Simulation summary

GaN, Mn–F complex (Mn(Ga)–F(N)), charge -1, spin 5/2, about C1 symmetry, nucleus: Ga with 3 N at 1.96 to 2.03 Å and 1 F at 2.13 Å, 3.17 Å from the atom with the most spin
functional: r2SCAN on HSE06 geometries
remark: the isotropic part lacks core polarization; in a test radical the isotropic part was over 25% off the all-electron value
Fermi contact term for ⁶⁹Ga: 40.6 MHz
b(⁶⁹Ga) (axial hf term, A∥ = a + 2b): 1.54 MHz